{"compound": "AuAlGeSe4", "space_group": "Pccm, no. 49", "method": "HSE06 hybrid DFT", "calculated band gap [eV]": 1.7}
{"compound": "Ho(NO3)3", "space_group": "P2_1/c, no. 14", "method": "r²SCAN+D4", "atomic volume [Å³/atom]": 12}
{"compound": "CsTi2As2H", "space_group": "P4/mmm", "method": "r²SCAN+rVV10", "ρ [g cm⁻³]": 4.82, "energy relative to the most stable decomposition products [meV/atom]": 69, "atomisation energy per atom [eV atom⁻¹]": 3.96, "Fermi-level density of states [per eV per atom]": 0.51}
{"compound": "LiZn2Al", "space_group": "P-3m1, no. 164", "method": "r2SCAN meta-GGA", "r2SCAN resistivity of a square wire of width 8 nm at room temperature [micro-ohm cm]": 16.1}
{"compound": "TlSeH", "space_group": "P4/nmm", "method": "r2SCAN meta-GGA", "m*_DOS,e [mₑ]": 0.57, "smallest principal value of the conduction-band effective mass tensor [mₑ]": 0.26, "electron effective mass in the heaviest direction [mₑ]": 0.78, "vertical energy gap from the conduction band edge to the next band up [eV]": 0.41, "hole density-of-states effective mass [mₑ]": 0.86, "smallest principal effective mass of holes [mₑ]": 0.28}
{"compound": "Sr2ZnWO6", "space_group": "I4/m, no. 87", "method": "a calculation of effective masses (r²SCAN on HSE06's structure, without spin-orbit coupling)", "smallest principal effective mass of holes [mₑ]": 0.99, "maximum eigenvalue of the hole effective-mass tensor [mₑ]": 1.50, "separation ΔE between the top valence band and the next lower band at the hole band edge [eV]": 0.05, "closest approach in energy of the next band to the lowest conduction band in the vicinity of the CBM [eV]": 0.43, "minimum splitting between the top two valence bands near the VBM [eV]": 0.00}
{"compound": "LuAsO4", "space_group": "I4_1/a, no. 88", "method": "a calculation of effective masses (r²SCAN on PBE0's structure, without spin-orbit coupling)", "average hole effective mass [mₑ]": 3.47, "smallest principal effective mass of holes [mₑ]": 2.61, "maximum eigenvalue of the hole effective-mass tensor [mₑ]": 10.05, "hole density-of-states effective mass [mₑ]": 8.79, "separation ΔE between the top valence band and the next lower band at the hole band edge [eV]": 0.00, "minimum splitting between the top two valence bands near the VBM [eV]": 0.00}
{"compound": "CHPO", "space_group": "P3m1, no. 156", "method": "optB86b-vdW", "E_f [eV atom⁻¹]": -0.6}
{"compound": "BaRuP", "space_group": "P4/nmm, no. 129", "method": "optB86b-vdW", "E_f [eV atom⁻¹]": -0.9}
{"compound": "CoNi4Ga6", "space_group": "P4/mmm, no. 123", "method": "r2SCAN meta-GGA", "atomic volume [Å³/atom]": 13}
{"compound": "HfTiN2", "space_group": "R-3m", "method": "r2SCAN meta-GGA", "E_f [eV atom⁻¹]": -1.9}
{"compound": "KAgI2", "space_group": "Cmc2_1, no. 36", "system": "gap: HSE06, wavelength: 589, thickness: 500", "method": "r²SCAN+rVV10 with independent particles and HSE06's gap", "polarization anisotropy of the absorption onset [eV]": 0.21, "optical absorption coefficient α at 589 nm [per μm]": 0.00, "independent-particle electronic dielectric constant": 3.93, "Abbe no.": 16.3}
{"compound": "SrRu2B2", "space_group": "I4/mmm, no. 139", "method": "linear response in PBEsol", "total EPC strength": 0.36}
{"compound": "RbNaAl2Se4", "space_group": "I422", "method": "r²SCAN+rVV10", "ρ [g cm⁻³]": 3.92, "energy relative to the most stable decomposition products [meV/atom]": 50, "atomisation energy per atom [eV atom⁻¹]": 3.77}
{"compound": "Sr2Cd3O5", "space_group": "R3m, no. 160", "method": "r²SCAN with spin-orbit coupling", "r²SCAN band gap including spin–orbit coupling [eV]": 1.04}
{"compound": "Ca3Ga2N4", "space_group": "C2/c, no. 15", "method": "r²SCAN+rVV10", "m*_DOS,e [mₑ]": 0.28, "smallest principal value of the conduction-band effective mass tensor [mₑ]": 0.25, "electron effective mass in the heaviest direction [mₑ]": 0.36, "vertical energy gap from the conduction band edge to the next band up [eV]": 0.30, "hole density-of-states effective mass [mₑ]": 0.93, "smallest principal effective mass of holes [mₑ]": 0.38}